First-principles data

formula, symmetry, case, theory, remark, result
tetragonal Cd₃Pt₄Ag intermetallic, "I4/mmm, no. 139", -, PBEsol, -, elastic stiffness constant C33 217.5 GPa; elastic stiffness constant C44 75.04 GPa; ν (Hill average) 0.356; polycrystalline P-wave velocity 4.004 km s⁻¹; polycrystalline transverse sound velocity 1.893 km s⁻¹; Debye temperature from elastic wave velocities 249.6 K
rhombohedral strontium palladium hydride SrPdH₆, "R3̄m, no. 166", -, PBEsol, -, bulk elastic modulus 38 GPa
trigonal Hf₃Se₄Te₂, "P3̄m1, no. 164", -, HSE06, doubtful: it includes the strain energy of another functional's geometry, ΔEf -1.34 eV atom⁻¹
monoclinic Ag₂CdSeSiTe₃, "Cm, no. 8", ε_biax = -2.4% in the (100) plane, HISS, -, atomic volume 29.0 Å³ per atom
tetragonal Ti₃In intermetallic, "I4/mmm, no. 139", -, SOGGA, -, ab-plane ρ × λ 11.06 10⁻¹⁶ Ω m²
orthorhombic PSeZr, "Immm, no. 71", -, HISS, -, electronic density of states near the Fermi level (within about 0.2 eV) 0.120 states/eV per atom
rhombohedral NiCu₂In₄ intermetallic, "R3̄m, no. 166", constrained to the NiAu₂In₄ lattice, SevenNet-0 (machine-learned potential), without LO-TO splitting, highest optical phonon frequency at Γ 177 1/cm
HfMoN, P4/nmm, -, PBEsol, -, lowest zone-center optical phonon frequency (negative if imaginary) 123.0 1/cm
trigonal C₃MoSiTi, "P3m1, no. 156", -, HSE06, -, electronic density of states near the Fermi level (within about 0.4 eV) 0.109 states/eV per atom
cristobalite-type NOP, "I2₁2₁2₁, no. 24", "(010) in-plane biaxial strain of -3%, no out-of-plane cell relaxation", r2SCAN, -, average nearest-neighbor distance 1.567 Å; shortest center-to-vertex distance in the N coordination polyhedron 1.559 Å; longest N–X distance (X = first-shell neighbor) 1.559 Å
rhombohedral Cd₇SeTe₆, "R3m, no. 160", -, r2SCAN, -, computed band gap 0.89 eV
rhombohedral lead zirconium tantalum oxide Pb₂ZrTaO₆, "R3m, no. 160", -, PBEsol, without LO-TO splitting, highest optical phonon frequency at Γ 800 1/cm
monoclinic Bi₃K₃SSe₃Te₂, "Cm, no. 8", -, PBEsol, without LO-TO splitting, highest optical phonon frequency at Γ 194 1/cm
tetragonal zirconium niobium antimonide ZrNbSb, "I4/mmm, no. 139", -, r2SCAN+D3(BJ)+SOC, -, atomic volume 20.8 Å³ per atom
trigonal potassium silver rhodium hydride K₂AgRhH₆, "P3̄m1, no. 164", constrained to the Rb₂AgRhH₆ lattice, evGW0@r2SCAN, -, computed band gap 4.48 eV
orthorhombic ruthenium nitride Ru₂N, "Pnnm, no. 58", constrained to the Ru₂C lattice, r2SCAN, -, electronic density of states near the Fermi level (within about 0.4 eV) 0.847 states/eV per atom; frequency of the highest optical mode at Γ in the computed cell 624.0 1/cm
orthorhombic Ca₂NiPtGa intermetallic, "Imm2, no. 44", -, HSE06, -, atomic volume 20.5 Å³ per atom
full-Heusler AlCo₂Fe, -, -1.5% uniaxial deformation along [111], PBEsol+DMFT, -, computed band gap 0.00 eV
tetragonal ordered ZnS₀.₂Te₀.₈, "I4̄, no. 82", -, DD-PBE0, -, computed band gap 2.13 eV
trigonal AsB₃PSb, "P3m1, no. 156", pressure: 4 GPa, PBEsol, without LO-TO splitting, highest optical phonon frequency at Γ 804 1/cm
monoclinic AlGaInN₄Y, "Pm, no. 6", -, HSE06, -, avg. distance from Ga to its 4 NNs 1.986 Å; avg. distance from In to its 4 NNs 2.162 Å
cubic NbRuBi intermetallic, "F4̄3m, no. 216", -, PBEsol, without LO-TO splitting, highest optical phonon frequency at Γ 212 1/cm
monoclinic BaSe₃Si, "C2/m, no. 12", -, PBEsol, -, arithmetic mean of the Voigt and Reuss shear moduli 11.19 GPa; modulus of elasticity (Hill average) 29.79 GPa; ν (Hill average) 0.331; polycrystalline P-wave velocity 3.030 km s⁻¹; polycrystalline transverse sound velocity 1.523 km s⁻¹
ScSnTe, P4/nmm, at 1 GPa, r2SCAN, -, atomic volume 24.9 Å³ per atom
triclinic AsGe₄P₃Se₄, "P1, no. 1", -, rVV10, -, ΔEf -0.07 eV atom⁻¹
rhombohedral tantalum vanadium molybdenum sulfide TaV₂MoS₆, "R3, no. 146", pressure: 5 GPa, HSE06, -, atomic volume 15.6 Å³ per atom
tetragonal Ti₂WNi intermetallic, "P4/mmm, no. 123", -, LDA, -, lowest zone-center optical phonon frequency (negative if imaginary) 149.8 1/cm
orthorhombic ordered GaP₀.₈Sb₀.₂, "Imm2, no. 44", -, PET-MAD-S 1.6 (machine-learned potential), -, Debye temperature from elastic wave velocities 371.3 K
monoclinic ordered Cd₀.₂₅Hg₀.₅Zn₀.₂₅S, "Cm, no. 8", -, MS2, -, computed band gap 0.65 eV
orthorhombic AgNaSe₆Sr₂Y₂, "Amm2, no. 38", -, PBEsol, -, atomic volume 25.2 Å³ per atom
NaLuPo2, R-3m, "+2.4% uniaxial strain along [11-20], other dimensions held", HSE06, -, computed min. direct gap 1.948 eV
orthorhombic Au₃Se₂TaTe₂, "Cmm2, no. 35", -, r2SCAN, -, ΔEf -0.32 eV atom⁻¹